tetragonal Pt<sub>8</sub>NiPd (P4/m, no. 83), -1.6% biaxial strain in the (001) plane by r2SCAN meta-GGA (remark: doubtful: the cells may be in different spin or electronic states, so their differences needn't come from the stated change) -> net moment 0.25 μB per atom
B2 RuAl, -4.5% uniaxial strain along [111], other dimensions held by rev-vdW-DF2 -> lowest optical phonon at the zone centre (negative if imaginary) 312.4 cm⁻¹
trigonal Ca<sub>2</sub>SrO<sub>3</sub> (P-3m1, no. 164) by DFT-LDA -> bulk modulus 120 GPa
tetragonal Sr<sub>2</sub>NbO<sub>4</sub> (I4/mmm, no. 139), at 20 GPa by r²SCAN+D3(BJ) -> volume 13.0 Å³ per atom
trigonal RbNaAg<sub>2</sub>Se<sub>2</sub> (P-3m1, no. 164) by HSE06 hybrid DFT -> energy of formation -0.76 eV per atom
tetragonal KNaLiAsS<sub>4</sub> (I-4, no. 82) by r²SCANh -> energy of mixing from KNa2AsS4 and KLi2AsS4 in the I-42m structure -9.204 meV/atom
chalcopyrite BeGeN<sub>2</sub>, +1.6% biaxial strain in the (100) plane, other dimensions held by DFT-LDA -> energy relative to the unstrained cell 6.733 meV/atom, mean in-plane stress, positive in tension 7.380 GPa
orthorhombic TaRh<sub>2</sub>B<sub>4</sub> (Immm, no. 71), +0.75% uniaxial strain along [001] by DFT (PBEsol) (remark: without LO-TO splitting) -> top optical phonon 743 cm⁻¹